DFT results

crystal, functional, remark, result
"a single Ir adatom at a B step (with a triangular microfacet), with Sn in every second site of its edge, of Ir(111)", PBEsol, "the same calculation in r2SCAN+rVV10 missed its lab check on barriers; the adatom is metastable, as it's lower once it enters or rearranges the surface; the added element's arrangement is assumed", "diffusion barrier for hops on the terrace above the step 0.321 eV; activation energy for adatom hopping along the foot of the step 0.902 eV; downhill hopping barrier across the step, from the upper edge 0.992 eV; E_ES (hopping), descent saddle relative to terrace saddle 0.599 eV; energy barrier for an adatom at the upper step edge to descend by exchange with a step-edge atom 0.310 eV; Ehrlich-Schwoebel (ES) barrier, exchange mechanism, as descent saddle minus terrace saddle -0.083 eV"
single W atom adsorbed at a close-packed step of Cu(100), RPBE, "the same calculation in r2SCAN+rVV10 missed its lab check on barriers; the adatom is metastable, as it's lower once it enters or rearranges the surface; functionals disagree on its spin", "diffusion barrier for hops on the terrace above the step 0.437 eV; activation energy for adatom hopping along the foot of the step 0.405 eV; downhill hopping barrier across the step, from the upper edge 1.051 eV; E_ES (hopping), descent saddle relative to terrace saddle 0.684 eV; energy barrier for an adatom at the upper step edge to descend by exchange with a step-edge atom 0.292 eV; Ehrlich-Schwoebel (ES) barrier, exchange mechanism, as descent saddle minus terrace saddle -0.075 eV"
"single molybdenum adatom at the B-type step edge, with its triangular microfacet, on platinum (111)", RPBE, "the same calculation in r2SCAN+rVV10 missed its lab check on barriers; the adatom is metastable, as it's lower once it enters or rearranges the surface", "diffusion barrier for hops on the terrace above the step 0.340 eV; activation energy for adatom hopping along the foot of the step 0.499 eV; downhill hopping barrier across the step, from the upper edge 0.835 eV; E_ES (hopping), descent saddle relative to terrace saddle 0.564 eV"
a single Mo adatom at a close-packed step of Mo(110), r²SCAN+rVV10, this method missed its lab check on barriers; the slab's magnetism may be an artefact, "diffusion barrier for hops on the terrace above the step 0.629 eV; activation energy for adatom hopping along the foot of the step 0.656 eV; downhill hopping barrier across the step, from the upper edge 1.595 eV; E_ES (hopping), descent saddle relative to terrace saddle 1.417 eV; energy barrier for an adatom at the upper step edge to descend by exchange with a step-edge atom 0.716 eV; Ehrlich-Schwoebel (ES) barrier, exchange mechanism, as descent saddle minus terrace saddle 0.538 eV"
a single Ru adatom at a close-packed step of fcc Co(100), RPBE, "the same calculation in r2SCAN+rVV10 missed its lab check on barriers; the adatom is metastable, as it's lower once it enters or rearranges the surface", "diffusion barrier for hops on the terrace above the step 0.783 eV; activation energy for adatom hopping along the foot of the step 0.313 eV; downhill hopping barrier across the step, from the upper edge 1.253 eV; E_ES (hopping), descent saddle relative to terrace saddle 0.507 eV; energy barrier for an adatom at the upper step edge to descend by exchange with a step-edge atom 0.724 eV; Ehrlich-Schwoebel (ES) barrier, exchange mechanism, as descent saddle minus terrace saddle -0.022 eV"
a single Ru adatom at a B step (with a triangular microfacet) of Ru(0001), r²SCAN+rVV10, this method missed its lab check on barriers; the program warned about an electronic state; functionals disagree on its spin; the slab's magnetism may be an artefact, "diffusion barrier for hops on the terrace above the step 0.502 eV; activation energy for adatom hopping along the foot of the step 0.653 eV; downhill hopping barrier across the step, from the upper edge 0.601 eV; E_ES (hopping), descent saddle relative to terrace saddle 0.336 eV; energy barrier for an adatom at the upper step edge to descend by exchange with a step-edge atom 0.504 eV; Ehrlich-Schwoebel (ES) barrier, exchange mechanism, as descent saddle minus terrace saddle 0.240 eV"
"a single Rh adatom at a B step (with a triangular microfacet), with Mg in every second site of its edge, of Rh(111)", RPBE, "the same calculation in r2SCAN+rVV10 missed its lab check on barriers; the adatom is metastable, as it's lower once it enters or rearranges the surface; the added element's arrangement is assumed", "diffusion barrier for hops on the terrace above the step 0.231 eV; activation energy for adatom hopping along the foot of the step 0.716 eV; downhill hopping barrier across the step, from the upper edge 1.021 eV; E_ES (hopping), descent saddle relative to terrace saddle 0.677 eV; energy barrier for an adatom at the upper step edge to descend by exchange with a step-edge atom 0.298 eV; Ehrlich-Schwoebel (ES) barrier, exchange mechanism, as descent saddle minus terrace saddle -0.046 eV"
single Al adatom at a B-type step on Al(111), PBEsol, the same calculation in r2SCAN+rVV10 missed its lab check on barriers, "diffusion barrier for hops on the terrace above the step 0.081 eV; activation energy for adatom hopping along the foot of the step 0.407 eV; downhill hopping barrier across the step, from the upper edge 0.166 eV; E_ES (hopping), descent saddle relative to terrace saddle 0.192 eV; energy barrier for an adatom at the upper step edge to descend by exchange with a step-edge atom 0.004 eV; Ehrlich-Schwoebel (ES) barrier, exchange mechanism, as descent saddle minus terrace saddle 0.030 eV"